At the DFT (r2SCAN) level, the (100) surface plane of iridarsenite (IrAs₂) (As termination above Ir, from the bulk band edges) shows an ionization potential (IP) of 5.31 eV.
According to hybrid DFT (HSE06), the Cu₃NbTe₃Se (112̄0) surface (R3m) (a half layer of Cu₂Te₂ termination above CuNbTeSe, from the bulk band edges) has an ionization potential (IP) of 4.77 eV.
At the hybrid DFT (HSE06) level, the AgBiP₂S₆ (011̄) surface (P1̄) (S termination above S and 2 S, from the bulk band edges) shows an ionization potential (IP) of 6.44 eV.
According to hybrid DFT (HSE06), the ScFe₂Si₂ (110) surface (Pbcm) (Si termination above Fe, from the bulk band edges) has an ionization potential (IP) of 3.64 eV.
At the r2SCAN+rVV10 level, the Rb₂PtS₂ (011) surface (Immm) (Rb termination above S, from the bulk band edges) shows an ionization potential (IP) of 2.74 eV.
According to hybrid DFT (HSE06), the InPSe₂S₂ (100) surface (C2) (S termination above Se, from the bulk band edges) has an ionization potential (IP) of 6.65 eV.
According to r2SCAN+rVV10, the Ag₂SnTeS₂ (110) surface (Cmc2₁) (AgSnTeS termination above Ag, from the bulk band edges) has an ionization potential (IP) of 5.39 eV.
At the hybrid DFT (HSE06) level, the Ba₃Sb₂O₆ (001) surface (P1̄) (Ba termination above Sb, from the bulk band edges) shows an ionization potential (IP) of 4.25 eV.
At the DFT (r2SCAN) level, the zinc-blende AlP (110) surface (F4̄3m) (AlP termination above AlP, from the bulk band edges) shows an ionization potential (IP) of 5.94 eV.
At the hybrid DFT (HSE06) level, the Sr₂InIrO₆ (011) surface (P2₁/c) (a half layer of In termination above O, from the bulk band edges) shows an ionization potential (IP) of 5.21 eV.
According to r2SCAN+rVV10, the (103) surface of ScAsS3 (Pnma) (ending in S over As, S, 2 S, S, ScS and ScAs, from the bulk band edges) has an ionization potential (IP) of 5.86 eV.
At the DFT (r2SCAN) level, the (100) surface of Zn2PN3 (Cmc21) (ending in Zn over N, from the bulk band edges) shows an ionization potential (IP) of 5.38 eV.